{"formula": "SiGe3O8", "sg": "P-4m2", "xc": "DFT (PBEsol)", "remark": "doubtful: it includes the strain energy of another functional's geometry", "mixing energy relative to SiO2 and GeO2 in the Fd-3m structure [meV per atom]": 6.359}